First-principles data

SCAN+rVV10 gives GaAuO₃ [Cmmm, orthorhombic] (remark: doubtful) an electron effective mass m* of 1.66 mₑ.
HSE06+D3(BJ) gives AgAuBr₃Cl [Cc, monoclinic] an electron effective mass m* of 0.73 mₑ.
DFT-PBEsol predicts that CsLi2AsBr6 [R-3] has an electron effective mass m* of 0.74 mₑ.
DFT-PBEsol predicts that AgCa₂GaSe₄ [I4̄2m, tetragonal] has an electron effective mass m* of 0.20 mₑ.
DFT-PBEsol predicts that NaLiV2S4 [P-3m1] has an electron effective mass m* of 0.87 mₑ.
HISS gives CsRb2TlCl6 [R3] an electron effective mass m* of 1.02 mₑ.
PBEsol+U gives SrSnF₆ [R3̄m, rhombohedral] an electron effective mass m* of 0.57 mₑ.
DFT-r2SCAN gives K₃BrCl₂F₆ [C2/m, monoclinic] an electron effective mass m* of 1.55 mₑ.
DFT (LDA) predicts that CdHfN2 [R-3m] (remark: doubtful) has an electron effective mass m* of 0.24 mₑ.
TASK gives Cs₂ZnF₄ [I4/mmm, tetragonal] an electron effective mass m* of 0.56 mₑ.
DFT-r2SCAN gives Y₂SSe₂ [Immm, orthorhombic] an electron effective mass m* of 0.45 mₑ.
DFT-r2SCAN gives BaP₂B₂O₇ [R3̄m, rhombohedral] an electron effective mass m* of 1.09 mₑ.
DFT-HSE06 gives Sc₂BiSbO₈ [Immm, orthorhombic] an electron effective mass m* of 0.33 mₑ.
DFT-r2SCAN gives NaTl2NbSe4 [I-42m] (remark: doubtful) an electron effective mass m* of 0.84 mₑ.
DFT-r2SCAN gives KNaLi₂Be₄Sb₂P₂ [Cm, monoclinic] (remark: doubtful: the gap is so narrow that the bands may be inverted) an electron effective mass m* of 0.50 mₑ.
DFT-r2SCAN predicts that In₃AsS₃ [Cm, monoclinic] has an electron effective mass m* of 0.14 mₑ.
TASK predicts that LuAlNb₂O₈ [Cm, monoclinic] has an electron effective mass m* of 1.28 mₑ.
DFT (LDA) predicts that In3P2As [P63mc] (remark: doubtful: the gap is so narrow that the bands may be inverted) has an electron effective mass m* of 0.03 mₑ.
mBJ gives YSc2InN4 [Pmmm] an electron effective mass m* of 0.44 mₑ.
optB86b-vdW predicts that Ga₂SSe₂ [I4₁md, tetragonal] has an electron effective mass m* of 0.20 mₑ.
r²SCAN+rVV10 predicts that HfSnPtSe₅S [P1, triclinic] (remark: doubtful) has an electron effective mass m* of 0.71 mₑ.
r²SCAN+D3(BJ) gives HfSnPt₂Se₈ [P2/m, monoclinic] an electron effective mass m* of 0.36 mₑ.
WC predicts that Pb2TiHfO6 [P4mm] has an electron effective mass m* of 0.82 mₑ.
rVV10 predicts that Li₂ReBr₅Cl [P1, triclinic] (remark: not the ground state; doubtful) has an electron effective mass m* of 1.77 mₑ.